Computed values

zinc-blende Ge$_{0.5}$Si$_{0.5}$, H on the Ge site / HSE06 / distance from the H atom to its nearest neighbour, Si (charge +1) 1.50 Å / displacement of the H atom from the lattice site (charge +1) 1.01 Å / distance from the H atom to its nearest neighbour, Si (charge 0) 1.50 Å / displacement of the H atom from the lattice site (charge 0) 1.01 Å / distance from the H atom to its nearest neighbour, Si (charge -1) 1.54 Å / displacement of the H atom from the lattice site (charge -1) 1.09 Å
sinoite (Si$_{2}$ON$_{2}$), H on the O site / r²SCAN / distance from the H atom to its nearest neighbour, Si (charge -1) 1.56 Å / displacement of the H atom from the lattice site (charge -1) 1.55 Å
4H-SiC (P6$_{3}$mc, no. 186), H on the C site, on the 2a site with 4 Si neighbours at a mean 1.89 Å / DD-RSH-CAM / distance from the H atom to its nearest neighbour, Si (charge +3) 1.97 Å / displacement of the H atom from the lattice site (charge +3) 0.24 Å / distance from the H atom to its nearest neighbour, Si (charge +1) 1.64 Å / displacement of the H atom from the lattice site (charge +1) 1.03 Å / distance from the H atom to its nearest neighbour, Si (charge 0) 1.62 Å / displacement of the H atom from the lattice site (charge 0) 0.93 Å